We ran PBEsol on GdCdAsO (P4/nmm) (-2.4% biaxial strain in the (001) plane) and found that its volume is 18.2 Å³/atom.